Q: What does rev-vdW-DF2 give for ring fragment cyclo[C(C(C)(CH))CHCHCCHCH] adsorbed on the Ru(10$\bar{1}$1) facet?
A: The shortest bond from adsorbate C to surface Ru is 2.05 Å and the longest C-C bond length within the adsorbate is 1.50 Å.